| formula | system | method | remark | In 1s XPS binding energy shift (initial-state approximation) referenced to the mean of all In sites in the defect-free film [eV] | initial-state In 1s core-level binding energy shift relative to the same atom in the defect-free structure [eV] |
|---|---|---|---|---|---|
| indium gallium oxide (amorphous, 2 In per 1 Ga) | In atom (bonded to 6 O; 2.76 Å from the defect) at interstitial H (charge +1; as a hydroxyl; nearest metals In at 2.6 Å, Ga at 2.6 Å, In at 2.7 Å, In at 2.8 Å and In at 3.5 Å) | r2SCAN meta-GGA | not checked against measurements; a learned potential made the glass; without the cell's charged background, about 0.2 eV higher per unit of positive charge; with the core hole its sign may differ | 0.09 | 0.02 |